crystal & system & functional & remark & C_Q (e²qQ/h) of ¹¹⁵In [MHz] \\
\hline
melt-quenched amorphous InGaZnO₄ (quench rate 270 K/ps) & In atom (bonded to 6 O at 2.11 to 2.45 Å), quenched sample no. 8, free of defects & LAK on r2SCAN geometries & such values missed their lab check, which had only other elements; a learned potential made the glass & -217 \\